DFT results

crystal, system, theory, remark, electron affinity [eV]
lithium tetraiodogallate (LiGaI₄), atomically thin sheet, LDA, -, 5.4
vanadium(III) oxybromide (VOBr), atomically thin sheet, r2SCAN+rVV10, -, 5.3
ordered W₀.₅Mo₀.₅O₃, "atomically thin sheet, +2.4% uniaxial strain along the shortest lattice vector, other dimensions fixed", PW91, doubtful, 7.0
In₅GaSe₆ (indium gallium selenide), atomically thin sheet, TPSS, doubtful, 4.4
ZrSnS₄ (zirconium tin sulfide), atomically thin sheet, HSE06@PBE, -, 6.0
lead selenide (PbSe), "atomically thin sheet, -0.5% in-plane uniaxial strain perpendicular to the shortest lattice vector", r²SCAN, -, 3.0
BiScSTe2, "sheet, +2% biaxial strain in its plane", PBEsol, doubtful, 5.1
molybdenum disulfide (MoS₂), "atomically thin sheet, isotropic in-plane strain of +1%", PBEsol, -, 4.3
SSeSn, atomically thin sheet, LDA, -, 5.4
SnGeTe2, sheet, HSEsol, doubtful, 3.6
SSeW, "atomically thin sheet, isotropic in-plane strain of +1%", PBEsol, doubtful, 4.1
InSbSeTe₂, "atomically thin sheet, in the unit cell of BiSbSeTe₂", WC, doubtful, 4.9
Bi₂Ga₂S₃SeTe₂, atomically thin sheet, r2SCAN+rVV10, doubtful, 5.0
YSnSbS4, sheet, r²SCAN, doubtful, 4.6
germanium selenide (GeSe), atomically thin sheet, PBE, -, 3.3
ZrSn₃S₈ (zirconium tin sulfide), "atomically thin sheet, in-plane uniaxial ε = +1.5%, ⊥ shortest lattice translation, other dimensions kept constant", PBE, -, 5.9
GeS, sheet, PBEsol+D3(BJ), doubtful: it relaxed to a cell whose proportions differ from the given one's by over 8%, 3.4
ZrSe2, sheet, LDA, -, 5.4
GeInSbSe₄, "atomically thin sheet, in the unit cell of GeBiSbSe₄", rev-vdW-DF2, doubtful, 5.4
boron nitride (BN), atomically thin sheet, HSE06, -, 1.0
GeSb2Te4, sheet, SCAN, doubtful, 4.9
WMoTe4, "sheet, +1% biaxial strain in its plane", HSE06@PBE, -, 3.3
yttrium chloride (YCl₃), atomically thin sheet, HSEsol, -, 2.8
ordered InSe₀.₅S₀.₅, "atomically thin sheet, isotropic in-plane strain of +1.2%", PBE, doubtful, 4.7